DFT results

* Mn2FeF6 (C2/m, No. 12), transition: Curie: r2SCAN+U fit to orders, Monte Carlo Curie temperature from energy mapping 72 K